DFT results

Calculations on W substituting for Al at the Σ5 (310)[001] symmetric tilt grain boundary in CsCl-type RuAl (substituting on the most compressed Al site, one solute atom per 0.84 nm²) with r2SCAN (remark: not checked against measurements) yield a segregation energy relative to a substitutional site in bulk RuAl (negative = favorable segregation) of 1.19 eV.